Computed values

hybrid DFT (HSE06) predicts that monoclinic In2AlB2N5 (Cm) has a calculated band gap of 2.32 eV.
hybrid DFT (HSE06) predicts that monoclinic TaWV2C4 (C2/m) has a calculated band gap of 0.00 eV.